First-principles data

Task: estimate the r²SCAN result for CsAgTiO3 (C2/c).
Answer: heat of formation -2.17 eV/atom

Task: estimate the r²SCAN result for NbVO5 (P4/nmm).
Answer: electron band mass 1.00 mₑ

Task: estimate the r²SCAN result for NbVMo6 (Amm2).
Answer: elastic constant C11 391 GPa, elastic constant C12 148 GPa, elastic constant C13 216 GPa, elastic constant C22 458 GPa, elastic constant C23 149 GPa and elastic constant C33 391 GPa

Q: What does r²SCAN+U give for NiSn(BO3)2 (R-3)?
A: The linear pressure coefficient of Eg is 34.6 meV/GPa, the theoretical band gap volume deformation potential is -5.87 eV, the theoretical derivative of the smallest direct gap with respect to ln V is -3.91 eV, the fractional change in magnetic moment per fractional change in volume is -0.03 and the bulk modulus is 170 GPa.

Task: estimate the r²SCAN result for Sr3Cu2Sn7 (Cmmm).
Answer: hyperbolic bandwidth 0.00 eV and avg. Im ε_inter for λ from 800 to 2500 nm 50

Q: What does r²SCAN give for HfZn4 (Imma)?
A: The elastic constant C11 is 171 GPa, the elastic constant C12 is 65.8 GPa, the elastic constant C13 is 88.1 GPa, the elastic constant C22 is 188 GPa, the elastic constant C23 is 61.4 GPa and the elastic constant C33 is 175 GPa.

Q: What does r²SCAN+rVV10 give for Y8SnBi5 (I-4)?
A: The mean atoms-in-molecules (AIM) charge on Y is 1.46 e, the mean atoms-in-molecules (AIM) charge on Sn is -2.20 e and the mean atoms-in-molecules (AIM) charge on Bi is -1.89 e.

Q: What does r²SCAN+U shifted to the HSE06 gap give for SrMo(BO3)2 (R-3)?
A: The n(0) is 1.91, the clamped-ion dielectric permittivity ε(∞) is 3.65, the n(589 nm) is 2.18, the double refraction at long wavelengths is 0.120, the refractive-index anisotropy at 589 nm is 0.217 and the photon energy hν at the 1 per micron onset of direct absorption is 2.08 eV.

Task: estimate the r²SCAN result for Ni6Rh5Cu (Cmmm).
Answer: (ρλ)_max (worst transport axis) 11.3 ×10⁻¹⁶ Ω m² and spin polarization of the current 56 %

Task: estimate the r²SCAN+rVV10 result for Bi3As (Pmm2).
Answer: mean atoms-in-molecules (AIM) charge on Bi 0.18 e and mean atoms-in-molecules (AIM) charge on As -0.54 e

Q: What does r²SCAN give for NiCu4Al5 (C2/m)?
A: The interband part of Im ε(ω) at a photon energy of 3 eV is 19 and the interband part of Im ε(ω) at a photon energy of 5 eV is 7.0.

Task: estimate the r²SCAN+rVV10 result for HgIn4I2Cl2 (C2/m).
Answer: mean atoms-in-molecules (AIM) charge on Hg -0.15 e, mean atoms-in-molecules (AIM) charge on In 0.69 e, mean atoms-in-molecules (AIM) charge on I -0.57 e and mean atoms-in-molecules (AIM) charge on Cl -0.73 e